Calculated properties

| Compound | System | Functional | Remark | Result |
|---|---|---|---|---|
| gas-phase reaction Si(NHtBu)(NMe2)3 → Si(NMe2)3 + NHtBu | - | CCSD(T)//PBE0-D3(BJ) | not checked against measurements | bond dissociation enthalpy at 298 K 439.3 kJ/mol |
| gas-phase reaction Co(dmap)3 → Co(dmap)2 + dmap | dmap: 1-dimethylamino-2-propoxo | ωB97M(2)//PBE0-D3(BJ) | not checked against measurements; a ground state's spin is unsure | bond dissociation enthalpy at 298 K 163.2 kJ/mol |
| the gas-phase reaction Mo(cod)(CO)4 → Mo(CO)4 + cod | cod: 1,5-cyclooctadiene | ωB97M-V//PBE0-D3(BJ) | not checked against measurements | bond dissociation enthalpy at 298 K 229.9 kJ/mol; Gibbs energy of reaction at 298 K and 1 bar 168 kJ/mol; Gibbs energy of reaction at 500 K and 1 bar 124 kJ/mol; Gibbs energy of reaction at 700 K and 1 bar 82 kJ/mol |
| the gas-phase reaction HfCl3(NMe2) → HfCl3 + NMe2 | - | ωB97M(2)//PBE0-D3(BJ) | not checked against measurements | bond dissociation enthalpy at 298 K 410.3 kJ/mol |